compound & space group & system & functional & remark & A_iso(¹¹⁵In) [MHz] & b(¹¹⁵In) (A∥ = a + 2b) [MHz] \\
\hline
InGaZnO4 & P2/m & O self-interstitial, Ga and Zn ordered in rows, charge +1, spin 1/2, about Cs symmetry, nucleus: In with 6 O at 2.16 to 2.24 Å, 4.64 Å from the atom with the most spin & r2SCAN on HSE06 geometries & the state is in doubt; the isotropic part lacks core polarization & -17.9 & 0.19 \\